[r2SCAN] Ni4CaSi2 (space group No. 136): average volume per atom = 13 A^3/atom
[r²SCAN+rVV10] HfScBr4F2 (space group No. 65): net magnetization = 0.0 μB/atom
[HSEsol] CuSiB6 (space group No. 64): net magnetization = 0.0 μB/atom
[PBE] matlockite-type BaIF (space group P4/nmm): heat of formation = -2.9 eV/atom